formula & symmetry & system & method & remark & result \\
\hline
Bi2Sb4SeTe8 & Cm & ε_biax = +1.5% in the (100) plane & r2SCAN+D3(BJ) & - & maximum first-shell bond length around antimony 3.236 Å; out-of-plane strain normal to (100) -1.404 % \\
InGaAsSb & Pmm2 & uniaxial strain ε = -1.2% along [100] & GGA-PBE & - & maximum first-shell bond length around antimony 2.813 Å; avg. transverse strain ε_T 0.281 % \\
Al3AsSb2 & Imm2 & ε_biax = -2% in the (001) plane & GGA-PBE & - & maximum first-shell bond length around antimony 2.674 Å; out-of-plane strain normal to (001) 1.869 % \\
In3GaAsSb3 & Pmm2 & uniaxial strain ε = +1.6% along [010] & GGA-PBEsol & - & maximum first-shell bond length around antimony 2.804 Å; avg. transverse strain ε_T -0.483 % \\
ordered In0.375Al0.625Sb & Cm & ε_biax = +2% in the (010) plane & GGA-PBEsol & - & maximum first-shell bond length around antimony 2.845 Å; out-of-plane strain normal to (010) -1.228 % \\
Ag3Sb & Pmm2 & uniaxial strain ε = +0.8% along [100] & r²SCAN & - & maximum first-shell bond length around antimony 3.215 Å; avg. transverse strain ε_T -0.317 % \\
Bi2Sb2S3Te3 & Cm & ε_biax = +2% in the (010) plane & PBE+D3(BJ) & - & maximum first-shell bond length around antimony 2.790 Å; out-of-plane strain normal to (010) -1.104 % \\
Na3Sb (trisodium antimonide) & Pmm2 & pressure: 4 GPa & r²SCAN & doubtful & maximum first-shell bond length around antimony 3.318 Å \\
AgCu5Sb2 & Amm2 & ε_biax = +1% in the (001) plane & GGA-PBE & - & maximum first-shell bond length around antimony 3.236 Å; out-of-plane strain normal to (001) -1.791 % \\
Ge2Sb2SeTe4 & Cm & ε_biax = -1.6% in the (001) plane & GGA-PBEsol & - & maximum first-shell bond length around antimony 3.118 Å; out-of-plane strain normal to (001) 0.743 % \\
Al6PAs3Sb2 & Cm & pressure: 8 GPa & GGA-PBE & - & maximum first-shell bond length around antimony 2.590 Å; ΔV/V -9.837 % \\
As3Sb & Pm & uniaxial strain ε = -1.6% along [001] & GGA-PBEsol & - & maximum first-shell bond length around antimony 3.033 Å; avg. transverse strain ε_T 0.106 % \\
LaSb2 (lanthanum diantimonide) & Cmce & ε_biax = -1.2% in the (001) plane & GGA-PBEsol & - & maximum first-shell bond length around antimony 3.479 Å; out-of-plane strain normal to (001) 1.577 % \\
Ba2Mn2Sb3Bi & Immm & ε_biax = -1.5% in the (001) plane & GGA-PBE & - & maximum first-shell bond length around antimony 3.151 Å; out-of-plane strain normal to (001) 1.341 % \\
Ta3Mn3Sb2 & Pmm2 & ε_biax = +1.2% in the (010) plane & GGA-PBE & - & maximum first-shell bond length around antimony 3.012 Å; out-of-plane strain normal to (010) -0.702 % \\
NaSb & P21/c & uniaxial strain ε = -1.5% along [100] & GGA-PBE & - & maximum first-shell bond length around antimony 3.385 Å; avg. transverse strain ε_T 0.529 % \\
Ga3AlSb3As & Amm2 & -1.2% biaxial strain in the (001) plane & GGA-PBE & - & maximum first-shell bond length around antimony 2.701 Å; out-of-plane strain normal to (001) 1.072 % \\
CoNiSb6 & C2/m & ε_biax = +2% in the (001) plane & GGA-PBE & - & maximum first-shell bond length around antimony 2.609 Å; out-of-plane strain normal to (001) -1.452 % \\
Ga4AlAs4Sb & Imm2 & -1.2% uniaxial strain along [001] & GGA-PBE & - & maximum first-shell bond length around antimony 2.625 Å; avg. transverse strain ε_T 0.370 % \\
BiSb3Te6 & Cm & ε_biax = -2% in the (001) plane & PBE+D3(BJ) & - & maximum first-shell bond length around antimony 3.261 Å; out-of-plane strain normal to (001) 2.834 % \\
MnZnSb2O7 & C2 & +0.8% uniaxial strain along [010] & GGA-PBE & - & maximum first-shell bond length around antimony 2.089 Å; avg. transverse strain ε_T -0.251 % \\
In4GaAs2Sb3 & Cm & ε_biax = +0.75% in the (100) plane & GGA-PBEsol & - & maximum first-shell bond length around antimony 2.839 Å; out-of-plane strain normal to (100) -0.561 % \\
InGaPSb & Cm & -1.6% uniaxial strain along [001] & GGA-PBEsol & - & maximum first-shell bond length around antimony 2.863 Å; avg. transverse strain ε_T 0.551 % \\
Al2B2N3Sb & Amm2 & - & GGA-PBE & - & maximum first-shell bond length around antimony 2.928 Å \\